DFT results

## ScF3(100) at its sixfold site, top Sc atom (originally bonded to 6 F) carrying 1 HCOO (the surface has 1 F fewer), 1.62 nm² cell
r²SCAN+rVV10 results
Bader atomic charge of Sc: 2.27 e
Q_Bader(ligands, total): -0.69 e
displacement of the Sc atom away from the surface: -0.20 Å
shortest Sc–surface bond length: 2.00 Å
CN of Sc to the surface (remaining bonds, excluding ligands): 5